BN (F-43m, No. 216), substitutional vanadium on the B site, charge +2, atom: B with 4 N at 1.53 to 1.59 Å, 2.6 Å from the defect by r²SCAN => B Bader charge q (ground state) 2.20 e, Δq_Bader(B) relative to the pristine bulk 0.01 e